Computed values

Ta44PdB90 (space group C2/m) / r²SCAN / atomic volume 9.1 A^3/atom
KNaTeO3 (space group P-3) / r²SCAN / atomic volume 17.9 A^3/atom
Cd8Zn23PdTe32 (space group P-42m) / r²SCAN+rVV10 / atomic volume 29.6 A^3/atom
MgCd8Zn7Te12Se4 (space group P1) / HSEsol / atomic volume 29.5 A^3/atom